orthorhombic ZnCoSc (Imma) by r²SCAN => formation energy from the elements -0.25 eV atom⁻¹
WPd (P4/nmm) by HSE06 => formation energy from the elements 0.13 eV atom⁻¹